DFT results

crystal	space group	method	real part ε_1 of the complex permittivity for 633 nm light	optical dielectric constant (imaginary part, 633 nm)
V5Si2P	I4/mcm	r²SCAN	1.1	21
Ti3Sn	Pmmn	r²SCAN	2.0	21
YbAuSn	Imm2	r²SCAN	2.6	20
Pd4Pt5Cu	P4/mmm	r²SCAN	-21	20
NbPdGe	Pnma	r²SCAN	8.2	25
ScHf4N5	I4/m	r²SCAN	-13	1.4
Zr2Ru6B	Fm-3m	r²SCAN	5.6	22
PdAu6Al	Amm2	r²SCAN	-11	10
Ca12Ag6Al	Im-3	r²SCAN	-9.8	10
Ru3GaGe2	P4/mmm	r²SCAN	7.2	12
La3NiPd2	P21/m	r²SCAN	-3.2	20
SrPtP2	Cmcm	r²SCAN	8.6	11
Y2PtZn2	C2/m	r²SCAN	-6.8	14
ScMg2Cu	I4/mmm	r²SCAN	-8.1	13
Zr3Ga2	P4/mbm	r²SCAN	1.4	11
Mo2CrB2	Immm	r²SCAN	1.4	23
YAu4Ga	P2/m	r²SCAN	-15	18
EuPtGe	P213	r²SCAN	3.5	20
Ca2Pt4GaAl3	P-4m2	r²SCAN	-12	12
BaMgZn	C2/m	r²SCAN	-3.0	13
BaAgZnBi2	I-4m2	r2SCAN+rVV10	7.2	12
Ca5PdPt4	P4/mmm	r²SCAN	-16	13
Ti3NbNi12	P4/mmm	r²SCAN	3.4	55
Ba3Nb4O12	Im-3m	r²SCAN	1.1	0.20